Formula & Case & Functional & Remark & Result \\
\hline
the reaction WO2F* → WO2* + F* on Si-terminated tetragonal WSi2(112) & - & harmonic transition-state theory on rev-vdW-DF2 & this method missed its lab check on barriers & log10(k1/s⁻¹), forward step, T = 200 °C 7.0; log10(k1/s⁻¹), forward step, T = 300 °C 7.9; log10(k1/s⁻¹), forward step, T = 400 °C 8.5 \\
a-In-Ga-O (cation ratio In:Ga = 1:1) & O vacancy (charge +1; the missing O was bonded to 3 In; nearest metals In at 2.0 Å, In at 2.1 Å, In at 2.5 Å, Ga at 3.4 Å and In at 3.4 Å) & HSE06 on r2SCAN geometries & not checked against measurements; a learned potential made the glass; this form is never the stable one in HSE06 & RMS field spread σB of the whole In, Ga and H EPR hyperfine pattern about its center of gravity 429.5 mT; square root of the second central moment of the full EPR spectrum due to In, Ga and H hyperfine interactions without the nucleus contributing most 54.9 mT; unpaired-spin participation ratio relative to the cell size (about 180 atoms) 0.032 \\